First-principles data

When Cs$_3$InBi$_2$ (Ibam, No. 72) is calculated with r2SCAN+rVV10, the density is 5.33 g/cm³ and the cohesive energy is 2.21 eV/atom.
When TiSeS$_2$ (P2$_1$/m, No. 11) is calculated with rev-vdW-DF2, the density is 4.13 g/cm³ and the energy above competing phases is 29 meV/atom.
When PbHfTiSnO$_6$ (R3m, No. 160) is calculated with r2SCAN meta-GGA, the density is 8.00 g/cm³, the energy above competing phases is 98 meV/atom and the cohesive energy is 6.02 eV/atom.
When Rb2Si2O5 (C2/c) is calculated with r2SCAN meta-GGA, the density is 3.35 g/cm³, the energy above competing phases is 22 meV/atom and the cohesive energy is 5.49 eV/atom. Experimentally, Rb2Si2O5 (amorphous) has a density of 3.275 g/cm³.
When MgTiTaN$_3$ (C2/m, No. 12) is calculated with r2SCAN meta-GGA, the density is 8.17 g/cm³, the energy above competing phases is 70 meV/atom, the cohesive energy is 6.28 eV/atom and the states at Fermi level is 0.33 per eV per atom.
When Re$_4$Os$_2$Ir (P6$_3$/mmc, No. 194) is calculated with r2SCAN meta-GGA, the density is 21.72 g/cm³, the energy above competing phases is 59 meV/atom, the cohesive energy is 7.77 eV/atom and the states at Fermi level is 0.64 per eV per atom.
When type-II clathrate Si is calculated with r2SCAN meta-GGA, the density is 2.01 g/cm³, the energy above competing phases is 83 meV/atom and the cohesive energy is 4.59 eV/atom. When Si (diamond, Fd-3m) is measured, the cohesive energy is 4.66 eV per atom (0 K). When Si (α) is measured, the density is 2.33 g/cm³ (298 K).
We ran r2SCAN+D4 on Pt$_2$Rh$_3$O$_6$ (P$\bar{3}$m1, No. 164) and found that its density is 10.30 g/cm³, its energy above competing phases is 76 meV/atom and its states at Fermi level is 0.41 per eV per atom.
We ran r2SCAN meta-GGA on Sr2Bi2ZnTi3O12 (C2) and found that its density is 6.61 g/cm³, its energy above competing phases is 24 meV/atom and its cohesive energy is 5.59 eV/atom.
When In$_3$O (R$\bar{3}$m, No. 166) is calculated with r2SCAN meta-GGA, the density is 6.95 g/cm³, the cohesive energy is 3.25 eV/atom and the states at Fermi level is 0.31 per eV per atom.
When LiCu$_{12}$Al$_{16}$ (I$\bar{4}$3m, No. 217) is calculated with GGA-PBEsol, the density is 5.04 g/cm³, the energy above competing phases is 80 meV/atom and the states at Fermi level is 0.30 per eV per atom.
We ran r2SCAN+U on Li$_5$CuO$_3$ (P3m1, No. 156) and found that its density is 3.16 g/cm³ and its energy above competing phases is 110 meV/atom.